DFT results

RPA@r2SCAN gives YAlF6 (Fm-3m, cubic) a heat of formation of -4.09 eV/atom.
SevenNet-l3i5 (machine-learned potential) gives ordered CaSe0.8Te0.2 (I4/m, tetragonal) a heat of formation of -1.93 eV/atom.
N12 predicts that K2GaH5 (P4/mmm) has a heat of formation of 0.01 eV/atom.
PET-OMat-S (machine-learned potential) predicts that PdInSn (P63mc) has a heat of formation of -0.31 eV/atom.